Computed values

the gas-phase ion-pair formation e⁻ + CF2=CFCH=CH2 → CH2CCFCF2⁺ + H⁻ + e⁻ (parent molecule: 1,1,2-trifluoro-1,3-butadiene) was studied in CCSD(T)//ωB97X-D3(BJ) (remark: not checked against measurements), where its thermochemical threshold energy at 0 K equals 11.40 eV.